| formula | symmetry | method | average Bader charge of Ga [e] | average Bader charge of Ta [e] | average Bader charge of O [e] |
|---|---|---|---|---|---|
| gallium tantalate | Pnc2, No. 30 | r²SCAN | 2.05 | 3.04 | -1.27 |